hybrid DFT (HSE06) gives Mg4ZnO5 (Immm) (-2% biaxial strain in the (010) plane) a calculated bandgap energy of 5.47 eV. DFT (PBEsol) gives ScMo5 (C2/m, #12) (-1.5% biaxial strain in the (001) plane) a density of electronic states g(E) within roughly 0.2 eV on either side of the Fermi level of 0.691 states/eV per atom, an E_strain of 9.418 meV atom⁻¹ and an average in-plane normal stress (+ tensile, − compressive) of -6.351 GPa. rVV10 gives ZrPt2SSe5 (P3m1, #156) (+2.25% uniaxial strain along [0001]) a calculated bandgap energy of 0.00 eV. PET-MAD-S 1.6 (machine-learned potential) predicts that ordered TaW0.5Mo0.5 (P4mm, #99) has a G_Hill of 79.32 GPa, a VRH Young's modulus of 207.1 GPa, an elastic tensor component C11 of 279.8 GPa, an elastic tensor component C12 of 125.3 GPa, an elastic tensor component C13 of 132.1 GPa and an elastic tensor component C33 of 257.3 GPa.